Calculated properties

monoclinic S$_{4}$Se$_{2}$Sn$_{3}$ (space group #8), two-dimensional structure, 1-layer slab; HSE06@PBE (remark: doubtful); electron affinity (EA) 4.9 eV
monoclinic Ga$_{3}$Mg$_{2}$O$_{8}$Sc (space group #8), Ge replacing Ga (site 3 of 3), 1/6 substitution; PET-OMat-S (machine-learned potential); substitution energy 1.6 eV